DFT results

## Ti4AuAg (P4/mmm), neutral Au-on-Ti antisite (next to 4 Au and 8 Ti), 24-atom cell
DFT-r2SCAN results
density of states within about 0.4 eV of the Fermi level: 0.774 states/eV per atom

## Nb3CN2 (P-6m2), P substituting for N (site 2 of 3), 1 in 16
r²SCAN+D3(BJ) results
density of states within about 0.4 eV of the Fermi level: 0.399 states/eV per atom

## YNiSn (P31m), neutral Sn_Ni (next to 6 Sn and 3 Y), 27-atom simulation cell
DFT-PBEsol results
density of states within about 0.4 eV of the Fermi level: 0.413 states/eV per atom

## Ti3FePd12 (P-6m2)
r²SCAN+rVV10 results
density of states within about 0.4 eV of the Fermi level: 0.422 states/eV per atom
spin polarisation near the Fermi level: -13.71 %
largest spin moment on one atom: 3.694 μB

## SrLa2Ag2Al7 (C2/m), neutral V_La, 36-atom simulation cell
r²SCAN+D3(BJ) results
density of states within about 0.4 eV of the Fermi level: 0.410 states/eV per atom

## strontium disilicide (SrSi2) (P-3m1)
DFT-r2SCAN results
density of states within about 0.4 eV of the Fermi level: 0.183 states/eV per atom
shear modulus (Hill average): 42.97 GPa
Young's modulus (Hill average): 104.6 GPa
elastic constant C11: 144.5 GPa
elastic constant C12: 41.68 GPa
elastic constant C13: 29.42 GPa

## Ca2IrRh3 (R-3m), neutral Rh_Ir, 24-atom simulation cell
DFT-r2SCAN results
density of states within about 0.4 eV of the Fermi level: 0.937 states/eV per atom

## YNi3Cu9 (P-1), Pt_Cu (next to 10 Cu, 3 Ni and 1 Y), 1 of 18 replaced
r²SCAN+rVV10 results
density of states within about 0.4 eV of the Fermi level: 0.504 states/eV per atom

## ZrTi2Te6 (P-31m)
rev-vdW-DF2 results
density of states within about 0.4 eV of the Fermi level: 0.514 states/eV per atom
shear modulus (Hill average): 21.66 GPa
Young's modulus (Hill average): 53.52 GPa
elastic constant C11: 75.99 GPa
elastic constant C12: 20.88 GPa
elastic constant C13: 17.04 GPa

## Ti3SnH (Pm-3m), neutral Sn_Ti, 35-atom simulation cell
DFT-HSE06 results
density of states within about 0.4 eV of the Fermi level: 0.580 states/eV per atom

## Zr3Cr2N5 (C2/m), neutral V_Zr (site 2 of 2), 30-atom simulation cell
DFT-PBEsol results
density of states within about 0.4 eV of the Fermi level: 0.246 states/eV per atom
spin polarisation near the Fermi level: -20.73 %
net spin moment of the cell: 13.59 μB
largest spin moment on one atom: 2.104 μB

## HfFe5 (F-43m), Ti substituting for Hf, 1 in 4
DFT-PBEsol results
density of states within about 0.4 eV of the Fermi level: 0.970 states/eV per atom
spin polarisation near the Fermi level: -24.10 %
net spin moment of the cell: 39.22 μB
largest spin moment on one atom: 2.819 μB

## 6R-tantalum disulfide (R3m), Lu_Ta (site 1 of 2), 1 of 8 replaced
r²SCAN+SOC results
density of states within about 0.4 eV of the Fermi level: 0.411 states/eV per atom

## HfZrTi2As2 (Cmcm)
OFR2 results
density of states within about 0.4 eV of the Fermi level: 0.565 states/eV per atom

## PtCu6Zn (P-6m2), Cd_Cu (site 1 of 2), 1 of 18 replaced
DFT-HSE06 results
density of states within about 0.4 eV of the Fermi level: 0.277 states/eV per atom

## β-diniobium carbide, Sr_Nb, 1 of 18 replaced
DFT-PBEsol results
density of states within about 0.4 eV of the Fermi level: 0.589 states/eV per atom

## CaPtP (P213)
mBEEF results
remark: doubtful: the average over energy may be far from the value at the Fermi level itself, and can even change the other way
density of states within about 0.4 eV of the Fermi level: 0.310 states/eV per atom

## TaPtS2Se2 (P3m1), neutral V_Se (next to 3 Pt), 24-atom simulation cell
vdW-DF3-opt2 results
density of states within about 0.4 eV of the Fermi level: 0.393 states/eV per atom

## Mg2PdNi (P4/mmm)
DFT-PBEsol results
density of states within about 0.4 eV of the Fermi level: 0.364 states/eV per atom

## LaAu4Ga3 (P4/mmm), neutral Ga_Au, 32-atom simulation cell
DFT-HSE06 results
density of states within about 0.4 eV of the Fermi level: 0.357 states/eV per atom

## NbMo11Al4 (I-42m), neutral Nb-on-Mo antisite (site 1 of 3), 32-atom cell
WC results
density of states within about 0.4 eV of the Fermi level: 0.425 states/eV per atom

## ScZr2Al (P4/mmm), Hf_Zr, with 25% hafnium
optPBE-vdW results
density of states within about 0.4 eV of the Fermi level: 0.979 states/eV per atom

## Cu4TeSe5 (Pmmn), Sb substituting for Se (next to 4 Cu), 1 in 20
DFT-PBEsol results
density of states within about 0.4 eV of the Fermi level: 0.538 states/eV per atom

## ZrTaV4 (F-43m), neutral V-on-Ta antisite, 24-atom cell
DFT-r2SCAN results
density of states within about 0.4 eV of the Fermi level: 1.686 states/eV per atom